Computed values

Q: What does r2SCAN+rVV10 give for the etch step (*Si)SiI3 + HI(g) → *SiH + SiI4(g) (HI breaking the last Si-Si back bond; once the site has reacted with 2 HI) on Si(111):H (1 H per top Si) (simulation cell of 1.15 nm²) (remark: not checked against measurements; may include the relief of strain in an etched pit; other bonds change too; the product probably lies well above its usual form)?
A: The ΔE_rxn with reactants and products at infinite separation is -0.49 eV.

Task: estimate the r2SCAN+rVV10//rev-vdW-DF2 result for CH3CH(CH3)NCHCH* → CH3CH(CH2)NCHCH* + H* on the Ni/Si-terminated NiSi(010) surface (lattice parameters b < a < c) (remark: not checked against measurements).
Answer: reaction energy at infinite separation of the adsorbed species -0.74 eV

Task: estimate the optB88-vdW//rev-vdW-DF2 result for MoO2Br2(ads) → MoO2Br(ads) + Br(ads) on MoSi2(112) (tetragonal, Si termination, O precoverage 12.1 nm⁻²) (in-plane cell area 1.24 nm²) (remark: this method puts whole depositions too far uphill; the surface itself rearranges; the layer rearranges into a higher form than its reference, and a lower one may exist; it may split as it lands; the layer has a lower arrangement that the search missed; may include a further rebuilding of the surface).
Answer: reaction energy at infinite separation of the adsorbed species -0.27 eV

Task: estimate the r2SCAN+rVV10//rev-vdW-DF2 result for the Langmuir–Hinshelwood reaction of Rh(acac)2 with atomic oxygen to give Rh(CH3C(O)CHC(CH2)O)(acac)* and OH* on the Rh(100) facet (acac: acetylacetonate) (remark: this method puts whole depositions too far uphill).
Answer: reaction energy at infinite separation of the adsorbed species -0.40 eV

Q: What does rev-vdW-DF2 give for the reaction HfH(cyclo[CCHCHCHCH])Cl* → Hf(cyclo[CCHCHCHCH])Cl* + H* on Hf/N-terminated HfN(100) (remark: this method puts whole depositions too far uphill)?
A: The reaction energy at infinite separation of the adsorbed species is 0.74 eV.

Q: What does HSE06-D3(BJ)//r2SCAN+rVV10 with a ωB97M-V cluster correction give for the etch step (*O)3SiF + HF(g) → (*O)2SiF2 + *OH (HF breaking the Si-O back bond, with a neighbouring group of the surface as the proton's relay) on amorphous SiO2 with 1.4 free OH per nm² (at the Si that starts bonded to F at 1.58, O at 1.63, O at 1.63 and O at 1.65 Å, whose 1.63 Å bond breaks, 1.45 nm² cell) (remark: not checked against measurements; one patch of a glass that a learned potential made; one site of one small amorphous model; other bonds change too; the surface is metastable, as it has a lower form)?
A: The ΔE (separated reactants → product) is -1.25 eV.

Task: estimate the optB88-vdW//rev-vdW-DF2 result for the reaction Ni(EtCp)2* → Ni(cyclo[C(CHCH3)CHCHCHCH])(EtCp)* + H* on Al-terminated Ni2Al3(10-11) (remark: this method puts whole depositions too far uphill).
Answer: reaction energy at infinite separation of the adsorbed species -2.68 eV

Q: What does optB88-vdW//rev-vdW-DF2 give for the C54-TiSi2(111) surface step SiH3Cl(a) → SiH3(a) + Cl(a) (Si-terminated, 3.7 N(CH3)2/nm² preadsorbed) (in-plane cell area 1.36 nm²) (remark: not checked against measurements; an adsorbed state may be short-lived; it may split as it lands)?
A: The reaction energy at infinite separation of the adsorbed species is -0.15 eV.

Q: What does HSE06-D3(BJ)//r2SCAN+rVV10 give for the reaction CH3* + H* → CH4(g) (recombinative desorption) at two top atoms that face each other across a trough (Ga-CH3 and P-H) on otherwise clean GaP(110) (in-plane supercell area of 1.25 nm²) (remark: not checked against measurements)?
A: The reaction energy to the separated products is -0.22 eV, the reaction energy with the products still adsorbed is -0.45 eV and the ΔE_des (gaseous product) is 0.23 eV.

Task: estimate the rev-vdW-DF2 result for CH2CH* → CH2* + CH* on HfSi(210) (Si-term., b < c < a) (remark: not checked against measurements).
Answer: reaction energy at infinite separation of the adsorbed species 0.01 eV

Q: What does r2SCAN+rVV10//rev-vdW-DF2 give for the reaction H2* + Cl* → HCl* + H* on Ru/Si-terminated CsCl-type RuSi(110) precovered with 8.2 Cl per nm² (0.97 nm² cell) (remark: not checked against measurements; the layer rearranges into a higher form than its reference, and a lower one may exist; the surface itself rearranges; the layer rearranges into a lower form than its reference; the layer has a lower arrangement that the search missed; the search may have missed a lower arrangement of the layer)?
A: The reaction energy at infinite separation of the adsorbed species is -0.04 eV.

Q: What does RPBE//rev-vdW-DF2 give for the reaction SiH2I2* → SiHI2* + H* on Si-terminated MnP-type RhSi(011) (axes b < a < c) precovered with 4.4 CH2CHCH2 per nm² (in-plane cell area 1.58 nm²) (remark: not checked against measurements; the layer rearranges into a higher form than its reference, and a lower one may exist)?
A: The reaction energy at infinite separation of the adsorbed species is 0.41 eV.

Q: What does PBE0-D3(BJ) on r2SCAN+rVV10 geometries give for the reaction Si-O + HBr → Si-Br + H-O of one molecule with one Si-O bond in amorphous SiO2 containing one OH for every six silicon atoms (simulated as Si36O75H6) (single 1.63 Å bond picked for low TS energy, attacked Si 4-fold coordinated by O, leaving O 2-fold coordinated by Si, bond angle at that O 136°) (remark: the same calculation in r2SCAN+rVV10 missed its lab check on reaction energies; the glass is a bond-switching model)?
A: The ΔE_r with respect to the isolated gas molecule and the empty glass host (exothermic if < 0) is 0.09 eV.

Task: estimate the optB88-vdW//rev-vdW-DF2 result for the reaction Zr(CH3)2Cp2* → Zr(CH3)2(Cp)* + (Cp)* on Al-terminated D023-ZrAl3(110) (remark: this method puts whole depositions too far uphill).
Answer: reaction energy at infinite separation of the adsorbed species -0.67 eV

Q: What does r2SCAN+rVV10//rev-vdW-DF2 give for the elementary step HN(CH3)2* → N(CH3)2* + H* at the Si/Ti-terminated (0001) surface of Ti5Si3 (remark: not checked against measurements; run without spin, with rev-vdW-DF2's change with spin added; the program warned about an electronic state)?
A: The reaction energy at infinite separation of the adsorbed species is -1.74 eV.

Q: What does optB88-vdW//rev-vdW-DF2 give for the reaction Al(CH3CH(CH2)CH3)2(Cp)* → Al(CH3CH(CH2)CH3)2* + (Cp)* on Al-terminated NiAl(100) (remark: this method puts whole depositions too far uphill; a bond is so stretched that an adsorbate may be little more than its pieces; an adsorbate's ring lies on the surface, and has nearly left its metal)?
A: The reaction energy at infinite separation of the adsorbed species is -0.59 eV.